BaYGe2 (P21/m) / r2SCAN (remark: the magnetic order is undecided) / largest local moment: 0.05 μB / magnetic polarization J: 0.03 T / magnitude of the spin polarisation of the Fermi-level density of states: 12 %
Ba2Y2S5 (P2_1/m) / r2SCAN / magnetic moment: 0.00 μ_B/atom